DFT results

Ge3 Pd1 Pt7 Si5 (Pm, #6), neutral vacancy on the silicon sublattice (site 3 of 5), 32-atom host supercell / MS-PBEl / density of states within about 0.4 eV of the Fermi level: 0.237 states/eV per atom
Au1 Hf4 Ir1 Si4 (P4/m, #83) / TPSS / density of states within about 0.4 eV of the Fermi level: 0.405 states/eV per atom
PtCu3 (P63/mmc) / OFR2 / density of states within about 0.4 eV of the Fermi level: 0.412 states/eV per atom
Al1 Cu1 Pt2 (P4/mmm, #123), cadmium substituting for aluminum, 1 out of 8 / PBEsol / density of states within about 0.4 eV of the Fermi level: 0.239 states/eV per atom
Ga1 N1 Ti2 (P6_3/mmc, #194), lead substituting for titanium, 25% Pb doping / AM05 / density of states within about 0.4 eV of the Fermi level: 0.463 states/eV per atom
Mo1 V6 W5 (C2/m, #12), tantalum substituting for tungsten (site 2 of 3), 1 out of 10 / HSE06 / density of states within about 0.4 eV of the Fermi level: 0.781 states/eV per atom
Hf4P5 (I4/m) / TPSS / density of states within about 0.4 eV of the Fermi level: 0.286 states/eV per atom
Ag3 Au1 Pt2 (P-3m1, #164), indium substituting for silver, 1 out of 18 / HSE06 / density of states within about 0.4 eV of the Fermi level: 0.322 states/eV per atom
Ag3 Sc2 (I4/mmm, #139), cadmium substituting for silver (next to 9 Ag and 5 Sc), 1 out of 15 / HSE06 / density of states within about 0.4 eV of the Fermi level: 0.485 states/eV per atom
Al9 Ni1 Ru2 Ti4 (P4mm, #99) / r2SCAN+rVV10 / density of states within about 0.4 eV of the Fermi level: 0.630 states/eV per atom
Cu3 In4 Ni5 (P3m1, #156) / LDA / density of states within about 0.4 eV of the Fermi level: 0.565 states/eV per atom
Hf6MnAs2 (P-62m), P substituting for As, 1 in 6 / r2SCAN+rVV10 / density of states within about 0.4 eV of the Fermi level: 0.620 states/eV per atom / spin polarisation near the Fermi level: -0.03 % / net spin moment of the cell: 8.451 μB / largest spin moment on one atom: 2.522 μB
niobium monoxide (Pm-3m, #221) / HISS / density of states within about 0.4 eV of the Fermi level: 0.198 states/eV per atom
N5 Nb2 Zr3 (C2/m, #12), neutral niobium-on-zirconium antisite (site 1 of 2), 30-atom host supercell / OFR2 / density of states within about 0.4 eV of the Fermi level: 0.319 states/eV per atom
Ga4 Ir2 Ru1 Sr1 (R-3m, #166) / PBEsol / density of states within about 0.4 eV of the Fermi level: 0.411 states/eV per atom
Mo1 Pt3 Ru3 Ta1 (P-6m2, #187), copper substituting for platinum, 1 out of 9 / TM / density of states within about 0.4 eV of the Fermi level: 0.623 states/eV per atom
In1 Pd4 Sc2 Y1 (R-3m, #166), neutral yttrium-on-indium antisite, 32-atom host supercell / PBEsol / density of states within about 0.4 eV of the Fermi level: 0.607 states/eV per atom
WMo2VTe8 (Pmm2), neutral V-on-Te antisite (site 2 of 4), 24-atom cell / vdW-DF-cx / density of states within about 0.4 eV of the Fermi level: 0.453 states/eV per atom / spin polarisation near the Fermi level: 7.22 % / net spin moment of the cell: 1.728 μB / largest spin moment on one atom: 0.786 μB
NbCo2Cu (Fm-3m) / r2SCAN / density of states within about 0.4 eV of the Fermi level: 0.494 states/eV per atom
Y4As3Sb (Cmmm), neutral Y vacancy (next to 4 As and 2 Sb), 32-atom cell / rMS-RPBEl / density of states within about 0.4 eV of the Fermi level: 0.276 states/eV per atom
Ga3 In1 Te4 (P6_3mc, #186), aluminum substituting for gallium (site 3 of 3), 1 out of 18 / rVV10 (remark: doubtful: the average over energy may be far from the value at the Fermi level itself, and can even change the other way) / density of states within about 0.4 eV of the Fermi level: 0.052 states/eV per atom
Au4 Ba2 In3 Sb1 (C222, #21) / rev-vdW-DF2 / density of states within about 0.4 eV of the Fermi level: 0.526 states/eV per atom
C3 Ge1 Si1 (Cm, #8) / HSE06 / density of states within about 0.4 eV of the Fermi level: 0.061 states/eV per atom
C3 N4 Nb4 Ta3 (P3m1, #156) / LDA / density of states within about 0.4 eV of the Fermi level: 0.436 states/eV per atom
Ca1 Se2 Y1 (R-3m, #166), phosphorus substituting for selenium, 1 out of 14 / HISS / density of states within about 0.4 eV of the Fermi level: 0.296 states/eV per atom
Co1 Cu4 Ni3 (P-4m2, #115), manganese substituting for cobalt, 1 out of 4 / r2SCAN / density of states within about 0.4 eV of the Fermi level: 0.762 states/eV per atom / spin polarisation near the Fermi level: -53.78 % / net spin moment of the cell: 15.18 μB / largest spin moment on one atom: 3.808 μB
Ge1 Hf2 (I4/mcm, #140), lead substituting for germanium, 1 out of 8 / rev-vdW-DF2 / density of states within about 0.4 eV of the Fermi level: 0.447 states/eV per atom
Ge7 Sn1 (C2/m, #12), neutral vacancy on the germanium sublattice (site 1 of 5), 32-atom host supercell / GFN1-xTB (tight binding) / density of states within about 0.4 eV of the Fermi level: 0.275 states/eV per atom
Y2Ni3AlSi4 (P-4m2), neutral Al interstitial, 30-atom cell / N12 / density of states within about 0.4 eV of the Fermi level: 0.308 states/eV per atom
YZrAs (P4/nmm) / r2SCAN / density of states within about 0.4 eV of the Fermi level: 0.725 states/eV per atom
P1 Sb1 Sc2 (P4/mmm, #123) / rev-vdW-DF2 / density of states within about 0.4 eV of the Fermi level: 0.165 states/eV per atom
Nb1 Se8 Ta1 W2 (P3m1, #156) / r2SCAN / density of states within about 0.4 eV of the Fermi level: 0.360 states/eV per atom